Computed values

- Co1 Mn1 O8 P2 (P21/m, monoclinic): r2SCAN+U mean phonon frequency (Co) 242 cm-1, mean phonon frequency (Mn) 265 cm-1, mean phonon frequency (P) 622 cm-1, mean phonon frequency (O) 516 cm-1
- K2HgSnSe4 (I-42m): r2SCAN+rVV10 mean phonon frequency (K) 110 cm-1, mean phonon frequency (Hg) 58 cm-1, mean phonon frequency (Sn) 144 cm-1, mean phonon frequency (Se) 127 cm-1
- Cl6 Hg3 S2 Zr1 (P21/c, monoclinic): r2SCAN+rVV10 mean phonon frequency (Hg) 71 cm-1, mean phonon frequency (Zr) 175 cm-1, mean phonon frequency (S) 283 cm-1, mean phonon frequency (Cl) 156 cm-1
- F6 In1 Ir1 (C2/m, monoclinic): r2SCAN+rVV10 mean phonon frequency (In) 174 cm-1, mean phonon frequency (Ir) 183 cm-1, mean phonon frequency (F) 329 cm-1
- Na2 O10 Te2 U1 (C2/m, monoclinic): DFT (r2SCAN) mean phonon frequency (Na) 158 cm-1, mean phonon frequency (U) 154 cm-1, mean phonon frequency (Te) 246 cm-1, mean phonon frequency (O) 438 cm-1
- As1 Zn1 (P-1, triclinic): DFT (r2SCAN) mean phonon frequency 148 cm-1, Debye temperature of the mean phonon frequency 284 K, widest phonon gap 0 cm-1, zero point energy 27.5 meV/atom, isochoric specific heat at 298 K 0.338 J/(g K)
- Cu1 Eu1 F1 S1 (P4/nmm, tetragonal): DFT (r2SCAN) mean phonon frequency (Eu) 102 cm-1, mean phonon frequency (Cu) 91 cm-1, mean phonon frequency (S) 220 cm-1, mean phonon frequency (F) 268 cm-1
- FeSn2 (I4/mcm): DFT (r2SCAN) mean phonon frequency (Fe) 173 cm-1, mean phonon frequency (Sn) 113 cm-1
- As1 Ba1 Cu1 S4 (I-4, tetragonal): r2SCAN+rVV10 mean phonon frequency (Ba) 78 cm-1, mean phonon frequency (Cu) 125 cm-1, mean phonon frequency (As) 207 cm-1, mean phonon frequency (S) 226 cm-1
- Ag1 Cr1 F6 Zn1 (P-31c, trigonal): r2SCAN+U mean phonon frequency (Ag) 83 cm-1, mean phonon frequency (Zn) 184 cm-1, mean phonon frequency (Cr) 335 cm-1, mean phonon frequency (F) 300 cm-1
- Cs2UO2Cl4 (C2/m): r2SCAN+rVV10 mean phonon frequency (Cs) 57 cm-1, mean phonon frequency (U) 129 cm-1, mean phonon frequency (O) 402 cm-1, mean phonon frequency (Cl) 149 cm-1
- Au1 Ba1 N1 Sr1 (Cmcm, orthorhombic): r2SCAN+rVV10 mean phonon frequency (Ba) 90 cm-1, mean phonon frequency (Sr) 133 cm-1, mean phonon frequency (Au) 48 cm-1, mean phonon frequency (N) 296 cm-1
- Co1 Ga1 Mn1 Rh1 (F-43m, cubic): DFT (r2SCAN) mean phonon frequency (Mn) 218 cm-1, mean phonon frequency (Co) 188 cm-1, mean phonon frequency (Rh) 164 cm-1, mean phonon frequency (Ga) 180 cm-1
- Cd1 Hg2 Mg1 Se4 (I-42m, tetragonal): r2SCAN+rVV10 mean phonon frequency (Mg) 247 cm-1, mean phonon frequency (Hg) 58 cm-1, mean phonon frequency (Cd) 98 cm-1, mean phonon frequency (Se) 144 cm-1
- Cu3 S3 Y1 (P-31m, trigonal): DFT (r2SCAN) mean phonon frequency (Y) 146 cm-1, mean phonon frequency (Cu) 105 cm-1, mean phonon frequency (S) 257 cm-1
- SrZn(SO4)2 (R-3): DFT (r2SCAN) mean phonon frequency (Sr) 102 cm-1, mean phonon frequency (Zn) 161 cm-1, mean phonon frequency (S) 689 cm-1, mean phonon frequency (O) 514 cm-1